Task: estimate the r2SCAN+rVV10 result for tetragonal RhAg4 intermetallic (space group No. 87).
Answer: DOS within ~0.2 eV of EF 0.425 states/eV per atom

Q: What does r2SCAN give for trigonal strontium gallium phosphide SrGaP (space group No. 156)?
A: The mass density is 4.266 g/cc, the ⟨dNN⟩ is 2.707 angstrom, the a-axis length is 4.031 angstrom, the unit-cell parameter c is 5.210 angstrom and the ⟨d⟩ from the P site to its 3 NNs is 2.536 angstrom.